{"formula": "BaGeO3(001)/cubic CdSe(110) heterojunction", "xc": "r²SCAN+rVV10 with HSE06 band edges", "band offset VBM(BaGeO3) − VBM(CdSe) [eV]": -1.71, "band offset CBM(BaGeO3) − CBM(CdSe) [eV]": 2.41}
{"formula": "MgGeAs2(001)/BaSnO3(100) heterojunction", "xc": "r²SCAN+rVV10 with HSE06 band edges", "band offset VBM(MgGeAs2) − VBM(BaSnO3) [eV]": 2.74, "band offset CBM(MgGeAs2) − CBM(BaSnO3) [eV]": 1.66}
{"formula": "I4/mmm Bi2O2Te(103) on P4mm BaTiO3(210)", "xc": "r²SCAN+rVV10 with HSE06 band edges", "band offset VBM(Bi2O2Te) − VBM(BaTiO3) [eV]": 2.25, "band offset CBM(Bi2O2Te) − CBM(BaTiO3) [eV]": -0.832}
{"formula": "hexagonal CdSe(10-10)/CaZn2As2(0001) heterojunction", "xc": "r²SCAN+rVV10 with HSE06 band edges", "band offset VBM(CdSe) − VBM(CaZn2As2) [eV]": -1.04, "band offset CBM(CdSe) − CBM(CaZn2As2) [eV]": -0.793}
{"formula": "CaTe(100)/Cu2MgSiS4(010) heterojunction", "xc": "r²SCAN+rVV10 with HSE06 band edges", "band offset VBM(CaTe) − VBM(Cu2MgSiS4) [eV]": 1.02, "band offset CBM(CaTe) − CBM(Cu2MgSiS4) [eV]": -0.0646}
{"formula": "F-43m HoAuSn(110) on F-43m BP(110)", "xc": "r²SCAN+rVV10 with HSE06 band edges", "remark": "4f levels left out", "band offset VBM(HoAuSn) − VBM(BP) [eV]": 0.937, "band offset CBM(HoAuSn) − CBM(BP) [eV]": -0.973}
{"formula": "GaP(110)/Au2O3(110) heterojunction, coincidence cell 2", "xc": "r²SCAN+rVV10 with HSE06 band edges", "band offset VBM(GaP) − VBM(Au2O3) [eV]": 0.452, "band offset CBM(GaP) − CBM(Au2O3) [eV]": 0.164}
{"formula": "R-3m AgScO2(0001) on R-3c LaAlO3(0001)", "xc": "r²SCAN+rVV10 with HSE06 band edges", "band offset VBM(AgScO2) − VBM(LaAlO3) [eV]": 1.16, "band offset CBM(AgScO2) − CBM(LaAlO3) [eV]": -0.559}
{"formula": "Ar(100)/Ca4Sb2O(001) heterojunction", "xc": "r²SCAN+rVV10 with HSE06 band edges", "band offset VBM(Ar) − VBM(Ca4Sb2O) [eV]": -7.41, "band offset CBM(Ar) − CBM(Ca4Sb2O) [eV]": 1.64}
{"formula": "NaBr(100)/cubic CuI(100) heterojunction", "xc": "r²SCAN+rVV10 with HSE06 band edges", "band offset VBM(NaBr) − VBM(CuI) [eV]": -2.57, "band offset CBM(NaBr) − CBM(CuI) [eV]": 0.211}
{"formula": "Ag2GeS3(100)/PtS2(0001) heterojunction", "xc": "r²SCAN+rVV10 with HSE06 band edges", "band offset VBM(Ag2GeS3) − VBM(PtS2) [eV]": 0.205, "band offset CBM(Ag2GeS3) − CBM(PtS2) [eV]": 0.625}
{"formula": "Fm-3m CaF2(110) on Fm-3m BaO(100), fit 2", "xc": "r²SCAN+rVV10 with HSE06 band edges", "band offset VBM(CaF2) − VBM(BaO) [eV]": -4.42, "band offset CBM(CaF2) − CBM(BaO) [eV]": 1.84}
{"formula": "Ca2SnO4(101)/Si(110) heterojunction, coincidence cell 2", "xc": "r²SCAN+rVV10 with HSE06 band edges", "band offset VBM(Ca2SnO4) − VBM(Si) [eV]": -2.80, "band offset CBM(Ca2SnO4) − CBM(Si) [eV]": 0.562}
{"formula": "R-3m B6P(10-11) on F-43m AlSb(110)", "xc": "r²SCAN+rVV10 with HSE06 band edges", "band offset VBM(B6P) − VBM(AlSb) [eV]": -1.32, "band offset CBM(B6P) − CBM(AlSb) [eV]": 0.327}
{"formula": "R-3 ZnGeO3(0001) on P42/nmc ZrO2(001)", "xc": "r²SCAN+rVV10 with HSE06 band edges", "band offset VBM(ZnGeO3) − VBM(ZrO2) [eV]": 1.13, "band offset CBM(ZnGeO3) − CBM(ZrO2) [eV]": -0.100}
{"formula": "In6WO12(0001)/MgPdF6(0001) heterojunction", "xc": "r²SCAN+rVV10 with HSE06 band edges", "band offset VBM(In6WO12) − VBM(MgPdF6) [eV]": 2.17, "band offset CBM(In6WO12) − CBM(MgPdF6) [eV]": 1.65}